Simulation summary

CaPb3Cu4As4F4 (space group I4mm, no. 107) was studied in r2SCAN+SOC (remark: doubtful: it includes the strain energy of another functional's geometry), where its mixing energy relative to CaCuAsF and PbCuAsF in the P4/nmm structure equals -3.919 meV per atom.